formula & space group & functional & remark & magnetization M [μB per atom] \\
\hline
CePt$_8$ & R32 & r2SCAN meta-GGA & - & 0.00 \\
Hg2Pt2O7 & Fd-3m & SCAN & the magnetic order is undecided & 0.04 \\
BaSrZr2O6 & Pmn21 & r2SCAN meta-GGA & - & 0.00 \\
F$_4$GeH$_{12}$S$_{12}$Zn$_7$ & C2 & r2SCAN meta-GGA & - & 0.00 \\
Na2CaSi3B3 & P63/mcm & r2SCAN meta-GGA & - & 0.00 \\
CsNd3Te4 & P63/mmc & r2SCAN+rVV10 & 4f moments left out & 0.00 \\
KNb$_2$PS$_2$ & P6$_3$/mmc & r2SCAN meta-GGA & - & 0.00 \\
AgZnBeAlTe4 & I-4 & r2SCAN+rVV10 & - & 0.00 \\
PdSc$_2$Te$_2$ & I4/mmm & r2SCAN+rVV10 & - & 0.00 \\
CsLiB2C14 & Pmmm & r2SCAN meta-GGA & - & 0.00 \\
NY$_2$ & R$\bar{3}$m & r2SCAN meta-GGA & - & 0.00 \\
Ga$_2$Lu$_2$OS$_6$Sr & P312 & r2SCAN+rVV10 & - & 0.00 \\
CrFeO$_5$P & Pnma & r2SCAN+U & - & 0.12 \\
Ba$_2$Ge$_2$Ni & Pbcm & r2SCAN meta-GGA & - & 0.00 \\
NdO$_4$Ta & P2/c & DFT (PBEsol) & 4f moments left out & 0.00 \\
cubic Ba2IrNbO6 & Fm-3m & r2SCAN meta-GGA & - & 0.00 \\
CoHfO$_3$ & R$\bar{3}$ & r2SCAN+U & - & 0.00 \\
AlO$_6$TaTi & P4$_2$nm & r2SCAN meta-GGA & - & 0.00 \\
Ni2PtIrO8 & Cmmm & r2SCAN meta-GGA & - & 0.00 \\
BCa$_7$Fe$_8$O$_{48}$Te$_8$ & P1 & r2SCAN+U & the magnetic order is undecided & 0.46 \\
CaMgAl2Si2N6 & P1 & r2SCAN meta-GGA & - & 0.00 \\
ZnBe3Te4 & Pmn21 & r2SCAN+rVV10 & - & 0.00 \\
B$_4$CrY & Pbam & r2SCAN+rVV10 & - & 0.00 \\
BaHg2F6 & I4/mmm & r2SCAN+U & - & 0.00 \\